We ran DFT (PBE) on the Rb$_\text{Ba}$ defect in rhombohedral BaTiO$_{3}$ (doped at 1 in 7, biaxially strained by -1.6% in the (0001) plane) and found that its substitution energy is 4.5 eV. We ran r²SCAN+SOC on substitutional vanadium on the Mo site in orthorhombic W$_{2}$MoSi$_{6}$ (C222, no. 21) (site fraction 1/4) and found that its substitution energy is -0.3 eV. We ran DFT (r2SCAN) on the Mg$_\text{Cd}$ defect in cubic Nb$_{2}$Cd$_{3}$P$_{4}$ (P$\bar{4}$3m, no. 215) (site fraction 1/12) and found that its substitution energy is -1.0 eV. When the P$_\text{Se}$ defect in trigonal WSSe (P$\bar{3}$m1, no. 164) (site fraction 1/8) is calculated with PET-OMAD-S+D3(BJ) (machine-learned potential), the substitution energy is 0.7 eV. We ran MACE-MPA-0 (machine-learned potential) on the Pb$_\text{Ag}$ defect in tetragonal Mg$_{2}$PdAg (P4/mmm, no. 123) (site fraction 1/8) and found that its substitution energy is 0.6 eV. When the Bi$_\text{Sn}$ defect in monoclinic Sn$_{2}$GeSiO$_{8}$ (C2/m, no. 12) (site fraction 1/6) is calculated with MACE-MPA-0 (machine-learned potential), the substitution energy is 2.9 eV. We ran rVV10 on the Fe$_\text{W}$ defect (site 2 of 4) in monoclinic W$_{4}$Se$_{5}$Te$_{3}$ (Pm, no. 6) (site fraction 1/8) and found that its substitution energy is 1.4 eV. We ran SevenNet-l3i5 (machine-learned potential) on As substituting for P in CsMn2P2 (I4/mmm) (1 in 10) and found that its substitution energy is 0.4 eV. When As substituting for Te (3-fold site) in GeBi2Te4 (R-3m) (1 in 16) is calculated with rev-vdW-DF2, the substitution energy is 0.8 eV. When the As$_\text{Se}$ defect in gray Se (site fraction 1/27) is calculated with PBE+D3(BJ), the substitution energy is 0.2 eV. We ran PET-OMat-S (machine-learned potential) on the Te$_\text{As}$ defect in AlAs (site fraction 1/16) and found that its substitution energy is 0.5 eV. We ran PET-OMat-S (machine-learned potential) on the Sn$_\text{Al}$ defect (next to 8 Al, 3 Hf and 1 Nb) in monoclinic HfNbAl$_{6}$ (C2/m, no. 12) (site fraction 1/18) and found that its substitution energy is 0.6 eV. We ran r²SCAN+rVV10 on the Ni$_\text{Zn}$ defect in monoclinic Zn$_{2}$Al$_{5}$ (C2/m, no. 12) (site fraction 1/10) (remark: doubtful: it includes the strain energy of another functional's geometry) and found that its substitution energy is -0.9 eV. When the Zn$_\text{Al}$ defect in CsCl-type FeAl (site fraction 1/16) is calculated with DFT (PBEsol) (remark: doubtful: it includes the strain energy of another functional's geometry), the substitution energy is 1.2 eV. When P substituting for Se (site 5 of 5) in Pt3SSe5 (Cm) (1 in 15) is calculated with PET-OMAD-S (machine-learned potential) (remark: doubtful: it includes the strain energy of another functional's geometry), the substitution energy is 0.2 eV. We ran r²SCAN+rVV10 on the Ge$_\text{Si}$ defect (4-fold site) in monoclinic Si$_{3}$Se$_{2}$O$_{4}$ (C2, no. 5) (site fraction 1/9) (remark: doubtful: it includes the strain energy of another functional's geometry) and found that its substitution energy is 2.0 eV. When the Ga$_\text{Si}$ defect (site 1 of 2) in orthorhombic PtPdSi$_{2}$ (Pmn2$_{1}$, no. 31) (site fraction 1/16) is calculated with PET-MAD-S 1.6 (machine-learned potential), the substitution energy is -0.4 eV. We ran DFT (PBEsol) on Te substituting for Sb in rhombohedral Sb (R-3m) (1 in 32) and found that its substitution energy is 0.2 eV. We ran DFT (r2SCAN) on the In$_\text{Mo}$ defect (site 3 of 4) in trigonal Mo$_{4}$S$_{7}$Se (P3m1, no. 156) (site fraction 1/16) (remark: doubtful: it includes the strain energy of another functional's geometry) and found that its substitution energy is 5.5 eV. We ran RPBE on the W$_\text{Ti}$ defect in rocksalt TiC (site fraction 1/16) (remark: doubtful: it includes the strain energy of another functional's geometry) and found that its substitution energy is 0.9 eV. When the Pb$_\text{Al}$ defect in cubic V$_{3}$Al (Pm$\bar{3}$n, no. 223) (site fraction 1/8) is calculated with TPSS (remark: doubtful: it includes the strain energy of another functional's geometry), the substitution energy is 1.4 eV. We ran DFT (r2SCAN) on Co substituting for Fe in FePtNi6 (Fm-3m) (1 in 4) (remark: doubtful: it includes the strain energy of another functional's geometry) and found that its substitution energy is 0.4 eV. We ran DFT (PBE) on In substituting for Si in Ge7Si (R3) (1 in 4) (remark: doubtful: it includes the strain energy of another functional's geometry) and found that its substitution energy is -0.1 eV. We ran vdW-DF-cx on the B$_\text{C}$ defect in rhombohedral CaCdC$_{2}$O$_{6}$ (R$\bar{3}$, no. 148) (site fraction 1/8) (remark: doubtful: it includes the strain energy of another functional's geometry) and found that its substitution energy is -0.9 eV. When the Sb$_\text{W}$ defect in hexagonal NbWSe$_{4}$ (P$\bar{6}$m2, no. 187) (site fraction 1/4) is calculated with optB88-vdW (remark: doubtful: it includes the strain energy of another functional's geometry), the substitution energy is 3.4 eV. We ran optB88-vdW on the Cd$_\text{Sb}$ defect (site 3 of 4) in triclinic Ge$_{2}$Sb$_{4}$SeTe$_{7}$ (P1, no. 1) (site fraction 1/8) (remark: doubtful: it includes the strain energy of another functional's geometry) and found that its substitution energy is -0.2 eV. We ran SevenNet-l3i5 (machine-learned potential) on the O$_\text{N}$ defect in rhombohedral Ti$_{2}$CN (R$\bar{3}$m, no. 166) (site fraction 1/7) and found that its substitution energy is -1.6 eV. We ran DFT (r2SCAN) on the S$_\text{P}$ defect in cubic LaFe$_{4}$P$_{12}$ (Im$\bar{3}$, no. 204) (site fraction 1/24) (remark: doubtful: it includes the strain energy of another functional's geometry) and found that its substitution energy is -0.5 eV. When the P$_\text{Te}$ defect in rhombohedral Sb$_{2}$Se$_{2}$Te (R$\bar{3}$m, no. 166) (site fraction 1/7) is calculated with PBE+D3(BJ), the substitution energy is 1.0 eV. When the Cd$_\text{In}$ defect in Ti$_{2}$InC MAX phase (site fraction 1/8) is calculated with DFT (r2SCAN), the substitution energy is 0.6 eV. We ran BLYP on the In$_\text{Al}$ defect (next to 4 Ag and 8 Al) in orthorhombic AgAl$_{3}$ (Cmmm, no. 65) (site fraction 1/24) (remark: doubtful: it includes the strain energy of another functional's geometry) and found that its substitution energy is 0.7 eV. When the Te$_\text{Se}$ defect (next to 3 In) in rhombohedral InGaSe$_{2}$ (R3m, no. 160) (site fraction 1/14) is calculated with RPBE+D3 (remark: doubtful: it includes the strain energy of another functional's geometry), the substitution energy is 0.6 eV.